Computed values

P, substitutional Sb (SbP) in a sheet, 12.5% Sb doping by DFT (r2SCAN) (remark: doubtful) -> electron affinity 4.30 eV
InGaS<sub>3</sub> (indium gallium sulfide) (space group Cm, no. 8), (0 1 0) surface, 5.8 Å thick film by PBE+D3 -> electron affinity 4.35 eV
KCaCO3F (space group P-6m2), (11-20) surface, 5.2 Å film by hybrid DFT (HSE06) -> electron affinity 1.47 eV
1T-HfSe2 (space group P-3m1), sheet, 4 layers by WC -> electron affinity 5.16 eV
Pb<sub>5</sub>Se<sub>3</sub>Te<sub>2</sub> (space group C2/m, no. 12), (1 0 0) surface, 19.1 Å thick film by DFT-LDA -> electron affinity 4.33 eV
zinc-blende HfC (space group F-43m, no. 216), (1 1 0) surface, 7.1 Å thick film by DFT (r2SCAN) -> electron affinity 2.88 eV
HgTe (mercury telluride) (space group F-43m, no. 216), (1 1 0) surface, 6.9 Å thick film by hybrid DFT (HSE06) -> electron affinity 3.87 eV [measured: HgTe (F-43m): electron affinity 5.5 eV]
monoclinic GaAlO<sub>3</sub>, (1 1 0) surface, 5.8 Å thick film by HSE06@PBE -> electron affinity 3.63 eV
MoSSe (space group P-3m1), sheet, 4 layers by r2SCAN+rVV10 -> electron affinity 4.74 eV
MgBr<sub>2</sub> (magnesium bromide), two-dimensional structure by hybrid DFT (HSE06) -> electron affinity 2.07 eV
MoSeTe (space group P6<sub>3</sub>mc, no. 186), two-dimensional structure, 2L by DFT (r2SCAN) (remark: doubtful) -> electron affinity 3.43 eV
Cu<sub>2</sub>InGaO<sub>4</sub> (copper indium gallium oxide) (space group P-3m1, no. 164), (11-20) surface, 4.7 Å thick film by DFT (PBEsol) -> electron affinity 4.34 eV
WS<sub>2</sub> (tungsten sulfide), two-dimensional structure by DFT (PBEsol) -> electron affinity 3.80 eV
TiO<sub>2</sub>(B), (1 1 0) surface, 3.6 Å thick film by DFT (r2SCAN) -> electron affinity 4.20 eV [measured: TiO2 (phase not stated): electron affinity 4.8 eV (single crystal, (110) face, derived from measured work function minus bulk Fermi level depth, UPS and conductivity)]
Bi<sub>3</sub>SbS<sub>2</sub>Te<sub>4</sub> (space group Cm, no. 8), (0 1 0) surface, 4.2 Å thick film by DFT-LDA -> electron affinity 3.82 eV
InGaAlP<sub>3</sub> (indium gallium aluminum phosphide) (space group Imm2, no. 44), (0 1 0) surface, 4.0 Å thick film by r2SCAN+rVV10 -> electron affinity 3.71 eV
CdHgZnTe<sub>3</sub> (cadmium mercury zinc telluride) (space group Imm2, no. 44), (0 1 0) surface, 4.5 Å thick film by HSE06@PBE -> electron affinity 3.32 eV
PbCdI4 (space group P2/m), sheet, 2 layers by hybrid DFT (HSE06) -> electron affinity 3.60 eV
CdPO3, sheet by hybrid DFT (HSE06) -> electron affinity 5.47 eV
BiSbSeS2, sheet by DFT (PBE) -> electron affinity 5.15 eV
CdZnO<sub>2</sub> (cadmium zinc oxide) (space group Pmn2<sub>1</sub>, no. 31), (1 0 0) surface, 6.8 Å thick film by DFT (PBEsol) -> electron affinity 4.99 eV
Ga<sub>3</sub>AlAs<sub>4</sub> (gallium aluminum arsenide) (space group Cm, no. 8), (0 1 0) surface, 6.1 Å thick film by DFT (PBE) -> electron affinity 4.44 eV
zinc-blende AlSb, (1 1 0) surface, 8.7 Å thick film by DFT (PBEsol) -> electron affinity 4.24 eV [measured: electron affinity 3.65 eV (single crystal, (110) face, photoelectric threshold minus gap)]
NaBiS<sub>2</sub> (sodium bismuth sulfide) (space group R-3m, no. 166), (11-20) surface, 6.0 Å thick film by HSE06@PBE -> electron affinity 3.83 eV